Computed values

DFT (LDA) gives CdAlSbS (R3m) a C44 of 21.10 GPa, an isotropic Poisson ratio (VRH) of 0.315, a polycrystalline longitudinal sound velocity of 4.457 km/s, a S-wave velocity of the polycrystalline material of 2.318 km/s and an elastic-constant Debye temperature T_D of 261.0 K. PET-MAD-S 1.6 (machine-learned potential) predicts that LiIrS2 (P-3m1) has a C44 of 37.21 GPa, an isotropic Poisson ratio (VRH) of 0.258, a polycrystalline longitudinal sound velocity of 4.505 km/s, a S-wave velocity of the polycrystalline material of 2.573 km/s and an elastic-constant Debye temperature T_D of 338.8 K. MACE-MPA-0 (machine-learned potential) predicts that TiZn2Si (P4/mmm) has a C44 of 73.96 GPa, an isotropic Poisson ratio (VRH) of 0.278, a polycrystalline longitudinal sound velocity of 6.023 km/s, a S-wave velocity of the polycrystalline material of 3.339 km/s and an elastic-constant Debye temperature T_D of 455.8 K. PET-OMAD-S (machine-learned potential) predicts that CdGaBiTe (R3m) has a C44 of 14.31 GPa, an isotropic Poisson ratio (VRH) of 0.321, a polycrystalline longitudinal sound velocity of 3.077 km/s, a S-wave velocity of the polycrystalline material of 1.580 km/s and an elastic-constant Debye temperature T_D of 164.5 K. MACE-MPA-0 (machine-learned potential) gives Sr2PdSe (R-3m) a C44 of 23.93 GPa, an isotropic Poisson ratio (VRH) of 0.260, a polycrystalline longitudinal sound velocity of 3.534 km/s, a S-wave velocity of the polycrystalline material of 2.013 km/s and an elastic-constant Debye temperature T_D of 211.0 K. DFT-PBEsol predicts that Rb2PbZnF6 (Fm-3m) has a C44 of 11.17 GPa, an isotropic Poisson ratio (VRH) of 0.360, a polycrystalline longitudinal sound velocity of 3.962 km/s, a S-wave velocity of the polycrystalline material of 1.855 km/s and an elastic-constant Debye temperature T_D of 240.2 K. PET-OMAD-S+D3(BJ) (machine-learned potential) gives Al4P3As (R3m) a C44 of 35.09 GPa, an isotropic Poisson ratio (VRH) of 0.292, a Vickers hardness H_V from an empirical formula of 6.083 GPa, a polycrystalline longitudinal sound velocity of 7.008 km/s, a S-wave velocity of the polycrystalline material of 3.799 km/s and an elastic-constant Debye temperature T_D of 461.1 K. GFN1-xTB (tight binding) predicts that ordered In0.8Al0.2P (R3m) has a C44 of 23.85 GPa, an isotropic Poisson ratio (VRH) of 0.326, a Vickers hardness H_V from an empirical formula of 4.023 GPa, a polycrystalline longitudinal sound velocity of 4.962 km/s, a S-wave velocity of the polycrystalline material of 2.522 km/s and an elastic-constant Debye temperature T_D of 286.2 K. DFT-PBEsol gives LaNiSb (F-43m) a C44 of 25.84 GPa, an isotropic Poisson ratio (VRH) of 0.297, a polycrystalline longitudinal sound velocity of 4.353 km/s, a S-wave velocity of the polycrystalline material of 2.337 km/s and an elastic-constant Debye temperature T_D of 272.7 K. MACE-MPA-0 (machine-learned potential) predicts that Y3AuZn2 (P4/mmm) has a C44 of 39.17 GPa, an isotropic Poisson ratio (VRH) of 0.282, a polycrystalline longitudinal sound velocity of 3.904 km/s, a S-wave velocity of the polycrystalline material of 2.151 km/s and an elastic-constant Debye temperature T_D of 250.4 K. MACE-MPA-0 (machine-learned potential) gives MoGeAs (P4/nmm) a C44 of 85.96 GPa and an isotropic Poisson ratio (VRH) of 0.359. PET-OMat-S (machine-learned potential) predicts that WAg2Cu (P4/mmm) has a C44 of 62.24 GPa, an isotropic Poisson ratio (VRH) of 0.375, a polycrystalline longitudinal sound velocity of 3.979 km/s, a S-wave velocity of the polycrystalline material of 1.780 km/s and an elastic-constant Debye temperature T_D of 239.2 K. SevenNet-0 (machine-learned potential) gives TiNbAl6 (P4/mmm) a C44 of 25.14 GPa, an isotropic Poisson ratio (VRH) of 0.387, a polycrystalline longitudinal sound velocity of 6.137 km/s, a S-wave velocity of the polycrystalline material of 2.638 km/s and an elastic-constant Debye temperature T_D of 352.4 K. SevenNet-0 (machine-learned potential) gives LiSr2AuO4 (P4/mmm) a C44 of 29.84 GPa, an isotropic Poisson ratio (VRH) of 0.279, a polycrystalline longitudinal sound velocity of 4.725 km/s, a S-wave velocity of the polycrystalline material of 2.616 km/s and an elastic-constant Debye temperature T_D of 356.4 K. SevenNet-l3i5 (machine-learned potential) predicts that Zr3CN (R-3) has a C44 of 72.23 GPa, an isotropic Poisson ratio (VRH) of 0.336, a polycrystalline longitudinal sound velocity of 6.464 km/s, a S-wave velocity of the polycrystalline material of 3.212 km/s and an elastic-constant Debye temperature T_D of 431.7 K. PET-OMat-S (machine-learned potential) gives HfTiTaSn (P4mm) a C44 of 75.24 GPa, an isotropic Poisson ratio (VRH) of 0.333, a polycrystalline longitudinal sound velocity of 4.118 km/s, a S-wave velocity of the polycrystalline material of 2.061 km/s and an elastic-constant Debye temperature T_D of 255.1 K. PET-OMat-S (machine-learned potential) predicts that SrIn3 (R-3m) (remark: doubtful: it relaxed to a cell whose proportions differ from the given one's by over 8%) has a C44 of 12.96 GPa, an isotropic Poisson ratio (VRH) of 0.362, a polycrystalline longitudinal sound velocity of 2.594 km/s, a S-wave velocity of the polycrystalline material of 1.206 km/s and an elastic-constant Debye temperature T_D of 128.7 K. DFT-PBEsol predicts that Ba3PCl3 (Pm-3m) has a C44 of 11.14 GPa, an isotropic Poisson ratio (VRH) of 0.267, a polycrystalline longitudinal sound velocity of 3.938 km/s, a S-wave velocity of the polycrystalline material of 2.220 km/s and an elastic-constant Debye temperature T_D of 222.7 K. PET-OMAD-S (machine-learned potential) gives K2AlH5 (P4/mmm) a C44 of 16.44 GPa, an isotropic Poisson ratio (VRH) of 0.190, a polycrystalline longitudinal sound velocity of 5.097 km/s, a S-wave velocity of the polycrystalline material of 3.153 km/s and an elastic-constant Debye temperature T_D of 418.9 K. PET-OMAD-S (machine-learned potential) gives CsSrAs (P4/nmm) a C44 of 4.00 GPa, an isotropic Poisson ratio (VRH) of 0.311, a polycrystalline longitudinal sound velocity of 2.685 km/s, a S-wave velocity of the polycrystalline material of 1.406 km/s and an elastic-constant Debye temperature T_D of 137.1 K. SevenNet-0 (machine-learned potential) predicts that SrAu2Sn (R-3m) has a C44 of 17.17 GPa, an isotropic Poisson ratio (VRH) of 0.376, a polycrystalline longitudinal sound velocity of 2.778 km/s, a S-wave velocity of the polycrystalline material of 1.240 km/s and an elastic-constant Debye temperature T_D of 140.3 K. PET-MAD-S 1.6 (machine-learned potential) gives K2ScF5 (P4/mmm) a C44 of 1.17 GPa and an isotropic Poisson ratio (VRH) of 0.352. PET-OMat-S (machine-learned potential) gives La2AuCu (P4/mmm) a C44 of 17.65 GPa, an isotropic Poisson ratio (VRH) of 0.344, a polycrystalline longitudinal sound velocity of 3.133 km/s, a S-wave velocity of the polycrystalline material of 1.529 km/s and an elastic-constant Debye temperature T_D of 172.9 K. PET-MAD-S 1.6 (machine-learned potential) predicts that HfVAl6 (P4/mmm) has a C44 of 102.4 GPa, an isotropic Poisson ratio (VRH) of 0.167, a polycrystalline longitudinal sound velocity of 6.991 km/s, a S-wave velocity of the polycrystalline material of 4.419 km/s and an elastic-constant Debye temperature T_D of 577.8 K. PET-MAD-S 1.6 (machine-learned potential) predicts that CaScTaIr2 (I-4m2) has a C44 of 17.46 GPa, an isotropic Poisson ratio (VRH) of 0.376, a polycrystalline longitudinal sound velocity of 3.925 km/s, a S-wave velocity of the polycrystalline material of 1.749 km/s and an elastic-constant Debye temperature T_D of 213.1 K. DFT-PBEsol gives Sr2AgAl (Fm-3m) a C44 of 25.84 GPa, an isotropically averaged Drude plasma energy of 4.083 eV, a product of resistivity and electron mean free path, averaged over directions of 15.83 10⁻¹⁶ Ω m², an isotropic Poisson ratio (VRH) of 0.298, a polycrystalline longitudinal sound velocity of 3.454 km/s and a S-wave velocity of the polycrystalline material of 1.854 km/s. SevenNet-l3i5 (machine-learned potential) predicts that TiVW (I4mm) has a C44 of 31.34 GPa, an isotropic Poisson ratio (VRH) of 0.389, a polycrystalline longitudinal sound velocity of 4.531 km/s, a S-wave velocity of the polycrystalline material of 1.932 km/s and an elastic-constant Debye temperature T_D of 261.8 K. MACE-MPA-0 (machine-learned potential) gives RhAu2Zn3 (P4/mmm) a C44 of 53.34 GPa, an isotropic Poisson ratio (VRH) of 0.393, a polycrystalline longitudinal sound velocity of 3.670 km/s, a S-wave velocity of the polycrystalline material of 1.543 km/s and an elastic-constant Debye temperature T_D of 209.0 K. MACE-MPA-0 (machine-learned potential) gives Pb6HgTe7 (I4/mmm) a C44 of 11.78 GPa, an isotropic Poisson ratio (VRH) of 0.303, a polycrystalline longitudinal sound velocity of 2.758 km/s, a S-wave velocity of the polycrystalline material of 1.465 km/s and an elastic-constant Debye temperature T_D of 149.5 K. SevenNet-l3i5 (machine-learned potential) predicts that BaPdO3 (P6_322) has a C44 of 30.25 GPa, an isotropic Poisson ratio (VRH) of 0.328, a polycrystalline longitudinal sound velocity of 4.714 km/s, a S-wave velocity of the polycrystalline material of 2.385 km/s and an elastic-constant Debye temperature T_D of 303.6 K. PET-OMat-S (machine-learned potential) gives CaB2GeO6 (R-3) a C44 of 38.66 GPa, an isotropic Poisson ratio (VRH) of 0.293, a polycrystalline longitudinal sound velocity of 7.460 km/s, a S-wave velocity of the polycrystalline material of 4.034 km/s and an elastic-constant Debye temperature T_D of 614.6 K. optB88-vdW gives L12 TiNi3 a C44 of 106.3 GPa, an isotropic Poisson ratio (VRH) of 0.300, a polycrystalline longitudinal sound velocity of 6.276 km/s, a S-wave velocity of the polycrystalline material of 3.354 km/s and an elastic-constant Debye temperature T_D of 491.8 K.